compound  space group  case  method  remark  result
rock-salt VN  Fm-3m  -  DFT (PBEsol)  -  D(E) averaged from about 0.2 eV below to about 0.2 eV above EF 0.838 states/eV per atom; mean magnitude of the group velocity on the Fermi surface 4.364 10⁵ m/s
monoclinic RuCoSn2  P21, No. 4  under biaxial strain of +0.5% in the (010) plane  DFT (PBE)  doubtful  D(E) averaged from about 0.2 eV below to about 0.2 eV above EF 0.513 states/eV per atom; spin polarization near the Fermi level -47.89 %
trigonal TaWS2Se2  P3m1, No. 156  ε_biax = +2.4% in the (0001) plane, all other strains zero  r2SCAN+D3(BJ)  -  D(E) averaged from about 0.2 eV below to about 0.2 eV above EF 0.413 states/eV per atom; E(ε) − E(0) 17.80 meV per atom; average in-plane stress (tensile positive) 5.747 GPa
La2RuAlO6  P4/mmm  -  DFT (PBEsol)  -  D(E) averaged from about 0.2 eV below to about 0.2 eV above EF 0.347 states/eV per atom; spin polarization near the Fermi level -7.07 %
cubic Laves phase ZrCr2  -  -  DFT (PBEsol)  -  D(E) averaged from about 0.2 eV below to about 0.2 eV above EF 0.657 states/eV per atom
Ga2Al2N3As  P3m1  -1% uniaxial strain along [11-20]  PBE+D4  -  D(E) averaged from about 0.2 eV below to about 0.2 eV above EF 0.192 states/eV per atom; E(ε) − E(0) 0.674 meV per atom; σ (uniaxial, tension positive) -1.518 GPa
orthorhombic ZrVN2  Pmmn, No. 59  -  DFT-LDA  -  D(E) averaged from about 0.2 eV below to about 0.2 eV above EF 0.615 states/eV per atom; maximum site-projected spin moment 0.000 Bohr magnetons
tetragonal PrAlSn  I41md, No. 109  under biaxial strain of +3% in the (001) plane  DFT (PBE)  -  D(E) averaged from about 0.2 eV below to about 0.2 eV above EF 2.231 states/eV per atom; spin polarization near the Fermi level 84.33 %; maximum site-projected spin moment 2.157 Bohr magnetons; E(ε) − E(0) 13.40 meV per atom; average in-plane stress (tensile positive) 1.999 GPa